1. tetragonal Sc<sub>4</sub>SiSe<sub>3</sub> (No. 139): r2SCAN meta-GGA u<sub>rms</sub> of Sc along c at 298 K 0.089 Å, √⟨u_⊥c²⟩ of Sc at 298 K 0.086 Å, u<sub>rms</sub> of Si along c at 298 K 0.080 Å, √⟨u_⊥c²⟩ of Si at 298 K 0.076 Å, u<sub>rms</sub> of Se along c at 298 K 0.082 Å, √⟨u_⊥c²⟩ of Se at 298 K 0.076 Å
2. RbCuO2 (Cmcm), at 600 K: r2SCAN meta-GGA phonon frequency at 50% of cumulative κ<sub>lat</sub> (grain size 100 nm) 187 cm-1, phonon frequency at 90% of cumulative κ<sub>lat</sub> (grain size 100 nm) 356 cm-1
3. hexagonal LuCuSn intermetallic (No. 186): r2SCAN with spin–orbit coupling (remark: The undoped crystal's own electrons and holes change the coefficient by 10 μV/K or more up to 10²¹ per cm³ at 300 K, up to 10²¹ at 600 K and up to 10²¹ at 900 K, and the second set's often at heavier doping and lower temperature too. Those values, of which some even have their sign reversed, hang on the overlap, and on giving electrons and holes the same relaxation time. r2SCAN can close a real gap. HSE06 gives these bands no gap) S<sub>a</sub> (undoped, 300 K) -11 uV/K, S<sub>a</sub> (undoped, 600 K) -22 uV/K, S<sub>a</sub> (undoped, 900 K) -31 uV/K, Seebeck coefficient along c at zero doping and T = 300 K -10 uV/K, Seebeck coefficient along c at zero doping and T = 600 K -17 uV/K, Seebeck coefficient along c at zero doping and T = 900 K -20 uV/K
4. K2Pd3S4 (Fddd): r2SCAN meta-GGA theoretical smallest direct gap 1.47 eV
5. Hg(HF)2(AsF6)2 (P-1): r2SCAN+rVV10 (remark: without LO-TO splitting) highest-frequency Γ mode without LO–TO splitting 3341 cm-1
6. rocksalt lanthanum bismuthide: HSE06 with spin–orbit coupling intrinsic σ/τ at 300 K 82 ×10¹⁸ per Ω m s, intrinsic σ/τ at 600 K 83 ×10¹⁸ per Ω m s, intrinsic σ/τ at 900 K 86 ×10¹⁸ per Ω m s
7. In4SnS8 (R3m): HSE06 with spin–orbit coupling intrinsic S at T = 900 K (DOS scattering model) -597 uV/K
8. rhombohedral MgPt(BO<sub>3</sub>)<sub>2</sub> (No. 148): r2SCAN meta-GGA frequency of the strongest IR mode 1235 cm-1, intensity of the strongest infrared line 6451 km/mol, total infrared intensity 8981 km/mol, frequency of the highest polar LO mode 1382 cm-1